Calculated properties

W₃Sn [Pm3̄n]; r²SCAN; DOS near EF (about ±0.2 eV) 0.491 states/eV per atom
In2PdNi [P4/mmm]; DFT-LDA; DOS near EF (about ±0.2 eV) 0.387 states/eV per atom; average vF 8.080 10⁵ m/s
YPd₂Al [P6₃/mmc], +2.25% shear strain between [11-20] and [1-100]; HSE03; DOS near EF (about ±0.2 eV) 0.486 states/eV per atom; energy difference ΔE with respect to the unstrained lattice 0.534 meV per atom; shear stress 0.552 GPa
NiCu₃Mg₂ [P3̄m1]; rev-vdW-DF2; DOS near EF (about ±0.2 eV) 0.526 states/eV per atom
Zr₃Pt₂PdZn₃ [P6̄2m]; r²SCAN; DOS near EF (about ±0.2 eV) 0.597 states/eV per atom
ZrIr₂Pd [P4/mmm]; BEEF-vdW; DOS near EF (about ±0.2 eV) 0.767 states/eV per atom; average vF 4.320 10⁵ m/s; orientationally averaged unscreened plasma frequency 5.366 eV; intraband plasma energy for polarisation parallel to the basal plane 5.601 eV; unscreened plasma frequency along c 4.862 eV; ⟨ρλ⟩ (orientational average) 9.045 10⁻¹⁶ Ω m²
D019 MoIr₃; r²SCAN (remark: doubtful); DOS near EF (about ±0.2 eV) 0.659 states/eV per atom
MoPt2Au2 [P-3m1]; rev-vdW-DF2; DOS near EF (about ±0.2 eV) 0.882 states/eV per atom